Calculated properties

- V_Si defect in the near-interface region of SiO$_2$-on-Si$_{0.75}$Ge$_{0.25}$(001) with Si$_{0.75}$Ge$_{0.25}$ pseudomorphically strained to Si, 7.8 Å into Si$_{0.75}$Ge$_{0.25}$ from interface no. 1, site having 1 Ge and 3 Si atoms as bonding partners: HSE (remark: one site in one model; this method missed its lab check) vertical transition level relative to the valence band maximum of Si$_{0.75}$Ge$_{0.25}$, q = 0 → -1 0.67 eV, reorganisation energy released in charge state -1 after vertical charge transition from 0 0.22 eV, vertical transition level relative to the valence band maximum of Si$_{0.75}$Ge$_{0.25}$, q = -1 → 0 0.15 eV, reorganisation energy released in charge state 0 after vertical charge transition from -1 0.29 eV, mass-weighted structural difference between the equilibrium geometries in charge states 0 and -1 7.2 amu^½ Å